Calculated properties

[r2SCAN] Mo Σ5(310) GB with P inserted into cavity 1: segregation energy per defect = -2.41 eV, excess volume ΔV/A = 0.761 angstrom, resistance-area product = 1.195 fΩ m²
[PET-MAD (a learned potential)] Σ5(210) grain boundary in Ir with B at interstitial site 1 and Si at interstitial site 2 (2-fold supercell): segregation energy per defect = -1.09 eV, γ_GB = 0.326 J/m², excess volume ΔV/A = 0.826 angstrom